{"formula": "ZrCoNi6", "sg": "P4/mmm", "xc": "r²SCAN+rVV10", "density of states within about 0.2 eV of the Fermi level [states/eV per atom]": 0.977, "spin polarisation near the Fermi level [%]": -75.36, "largest spin moment on one atom [μB]": 2.176}
{"formula": "cubic BaYPt4", "sg": "F-43m", "xc": "r2SCAN", "density of states within about 0.2 eV of the Fermi level [states/eV per atom]": 0.689}
{"formula": "rhombohedral Cu2MoCl6", "sg": "R-3", "xc": "SOGGA", "density of states within about 0.2 eV of the Fermi level [states/eV per atom]": 0.473, "spin polarisation near the Fermi level [%]": 99.98, "largest spin moment on one atom [μB]": 1.772}
{"formula": "tetragonal Hf2VRu", "sg": "P4/mmm", "xc": "PBEsol", "remark": "not the ground state", "density of states within about 0.2 eV of the Fermi level [states/eV per atom]": 1.290, "mean Fermi velocity [10⁵ m/s]": 3.374, "spin polarisation near the Fermi level [%]": -9.26, "shear modulus (Hill average) [GPa]": 74.73, "Young's modulus (Hill average) [GPa]": 195.0, "elastic constant C11 [GPa]": 264.6}